Calculated properties

At the r2SCAN+SOC level, Pd₂Pt₃ (I4/mmm) shows a volume of 15.1 Å3/atom.
According to SevenNet-0 (machine-learned potential), PdPtNi2Si4 (Pm) has a volume of 13.8 Å3/atom.
According to SevenNet-l3i5 (machine-learned potential), InNi₂Zr₂ (Cmmm) has a volume of 17.9 Å3/atom.
According to MACE-MPA-0 (machine-learned potential), Au₄Pt₅ (I4/mmm) has a volume of 16.6 Å3/atom.